Relaxed structures from a DFT study of gaseous Ni(OH)(iPr-amd); name: (N,N'-diisopropylacetamidinato)(hydroxo)nickel

They can include metastable forms and fragments. An ion may have rearranged or come apart. Learned potentials proposed many of the starting structures.

The neutral form of Ni(OH)(iPr-amd) (8 C, 18 H, 2 N, 1 Ni and 1 O atoms, triplet), relaxed in ωB97X-D3(BJ):
30
pbc="F F F"
Ni 1.354 -1.278 0.335
O 2.646 -2.38 -0.17
H 2.87 -2.483 -1.098
C 0.767 -0.772 -3.291
C 0.252 0.346 -2.387
C 1.071 1.629 -2.563
N 0.303 -0.117 -1.013
C -0.408 0.336 -0.013
C -1.498 1.371 -0.099
N -0.02 -0.228 1.15
C -0.678 -0.019 2.428
C -1.843 -0.997 2.615
C 0.356 -0.174 3.541
H 0.718 -0.479 -4.352
H 1.816 -1.002 -3.044
H 0.175 -1.689 -3.151
H -0.796 0.557 -2.671
H 0.679 2.441 -1.931
H 2.118 1.448 -2.27
H 1.057 1.971 -3.611
H -2.41 1.016 0.402
H -1.174 2.29 0.413
H -1.74 1.62 -1.14
H -1.075 1.012 2.475
H -2.35 -0.836 3.581
H -1.469 -2.033 2.587
H -2.589 -0.889 1.813
H 0.788 -1.189 3.517
H 1.177 0.548 3.414
H -0.098 -0.021 4.533

The cation of Ni(OH)(iPr-amd) (8 C, 18 H, 2 N, 1 Ni and 1 O atoms, charge +1, quartet), relaxed in ωB97X-D3(BJ):
30
pbc="F F F"
Ni 1.811 0.322 0.313
O 3.203 0.593 1.274
H 3.437 0.652 2.204
C 1.556 -3.132 -0.484
C 0.216 -2.481 -0.154
C -0.323 -2.908 1.22
N 0.4 -1.038 -0.128
C -0.526 -0.122 -0.429
C -1.929 -0.365 -0.883
N 0.043 1.079 -0.264
C -0.622 2.356 -0.467
C 0.384 3.337 -1.064
C -1.152 2.823 0.898
H 1.93 -2.801 -1.464
H 1.444 -4.225 -0.513
H 2.306 -2.883 0.284
H -0.525 -2.732 -0.931
H -0.456 -4 1.232
H 0.39 -2.637 2.013
H -1.294 -2.439 1.441
H -2.627 0.246 -0.292
H -2.035 -0.07 -1.939
H -2.211 -1.419 -0.784
H -1.47 2.217 -1.157
H 1.237 3.48 -0.381
H 0.762 2.981 -2.034
H -0.097 4.314 -1.222
H -0.322 2.949 1.61
H -1.655 3.793 0.776
H -1.875 2.11 1.322

The anion of Ni(OH)(iPr-amd) (8 C, 18 H, 2 N, 1 Ni and 1 O atoms, charge -1, doublet), relaxed in ωB97X-D3(BJ):
30
pbc="F F F"
Ni 1.514 -1.3 -0.062
O 3.18 -2.141 -0.135
H 3.052 -3.089 -0.016
C 0.582 1.605 2.641
C -0.104 0.241 2.457
C 0.448 -0.776 3.459
N 0.106 -0.274 1.13
C -0.591 0.074 0.064
C -1.776 1.028 0.086
N -0.151 -0.496 -1.045
C -0.626 -0.163 -2.362
C 0.196 0.987 -2.967
C -0.529 -1.41 -3.247
H 0.475 1.986 3.674
H 1.654 1.504 2.407
H 0.159 2.352 1.95
H -1.186 0.373 2.683
H -0.073 -1.739 3.347
H 1.515 -0.954 3.249
H 0.337 -0.426 4.501
H -1.526 1.963 -0.441
H -2.641 0.582 -0.429
H -2.077 1.284 1.11
H -1.691 0.155 -2.348
H -0.126 1.23 -3.996
H 1.261 0.7 -2.983
H 0.107 1.896 -2.351
H 0.512 -1.771 -3.253
H -1.157 -2.217 -2.837
H -0.845 -1.203 -4.286
